{"compound": "4H-SiC", "space_group": "#186", "system": "Pd_{Si} center, 4H polytype, charge -2, spin 1, on the hexagonal site of Si, about C3v symmetry, nucleus: C with 4 Si at 1.87 to 1.91 Å, 4.8 Å from the atom with the most spin, mean of 3 alike", "method": "HSE06 hybrid DFT", "remark": "the ground state is unsure", "isotropic ¹³C hyperfine coupling a [MHz]": 2.46, "axial ¹³C hyperfine coupling b (A∥ = a + 2b) [MHz]": 0.53, "net spin on the atom (in its Voronoi cell) [electrons]": 0.008, "net s spin on the atom (in its PAW sphere) [electrons]": 0.001, "net p spin on the atom (in its PAW sphere) [electrons]": 0.004}